DFT results

formula  symmetry  system  functional  remark  substitution energy [eV]
WMo2S3Se3  Cm  Br substituting for Se (next to 3 Mo), 1 in 9  PET-OMat-S+D3(BJ) (machine-learned potential)  -  0.51
WTe₂  -  Sb incorporated on the W sublattice in a sheet, substituted fraction x = 1/12  RPBE  doubtful: it includes the strain energy of another functional's geometry  2.51
Zr₃TaAl₂C₂  P3m1  B incorporated on the C sublattice (next to 6 Zr), substituted fraction x = 1/8  MACE-MPA-0 (machine-learned potential)  -  1.04
MgCdHgS3  P3m1  Ga substituting for Hg, 1 in 4  r²SCAN  doubtful  -0.51